Simulation summary

compound & system & functional & remark & EA [eV] \\
\hline
Bi2AsSbSe3Te3 & free-standing 2D crystal & PBEsol & doubtful & 4.77 \\